Compound; Symmetry; Case; Theory; Remark; Average electron effective mass [m_0]
MoHfO5; No. 6; +1.5% equibiaxial strain in (001); PBEsol; doubtful; 1.05